According to DFT-PBEsol, the Ba$_4$GaO (100) surface [Pmn2$_1$, no. 31] (10.6 Å film) has a surface energy of 0.30 J m⁻².

At the DFT-PBEsol level, the BaPtZn$_3$ (010) surface [Cmc2$_1$, no. 36] (18.0 Å film) (remark: doubtful: the cells may differ in a second way, such as a distortion that only some of them made, so their differences needn't come from the stated change) shows a surface energy of 0.61 J m⁻².

At the r2SCAN+SOC level, the (10-10) surface of Y3RhAl3Sn2 [P-62m] (12.4 Å film) (remark: doubtful: it includes the strain energy of another functional's geometry) shows a surface energy of 1.07 J m⁻².

According to r2SCAN+D3(BJ)-ATM, the Cd$_2$ZnTe$_3$ (010) surface [Cc, no. 9] (20.2 Å film) (remark: doubtful: it includes the strain energy of another functional's geometry) has a surface energy of 0.38 J m⁻².

At the DFT-PBEsol level, the Sc$_3$VRu$_4$ (110) surface [P4/mmm, no. 123] (10.9 Å film) shows a surface energy of 2.19 J m⁻².

According to hybrid DFT (HSE06), the (001) surface of Mn2Ge [I4/mmm] (6.1 Å film) (remark: doubtful: it includes the strain energy of another functional's geometry) has a surface energy of 1.14 J m⁻².

According to DFT-PBEsol, the CsNdS$_2$ (11$\bar{2}$0) surface [R$\bar{3}$m, no. 166] (4.2 Å film) has a surface energy of 0.47 J m⁻².

According to AM05, the Sr$_2$CaAg$_6$ (10$\bar{1}$0) surface [P6/mmm, no. 191] (21.2 Å film) (remark: doubtful: it includes the strain energy of another functional's geometry) has a surface energy of 0.85 J m⁻².